Computed values

optB88-vdW//rev-vdW-DF2 run on Rh(CH2CHCH2)(CO)2 adsorbed on Si-terminated MnP-type RhSi(011) (axes b < a < c) precovered with 7.6 I per nm², 1.58 nm² of surface per periodic cell (remark: a rough estimate, and no saddle; the path's top lies elsewhere) finished: molecular penetration barrier of the covering layer, gas-phase reference = 1.39 eV
rev-vdW-DF2 run on Ti(CH3)Cl3 on Si-terminated C54 TiSi2(111) with preadsorbed N(CH3)2 (3.7 nm⁻²), 1.36 nm² of surface per periodic cell (remark: a rough estimate, and no saddle) finished: molecular penetration barrier of the covering layer, gas-phase reference = 0.24 eV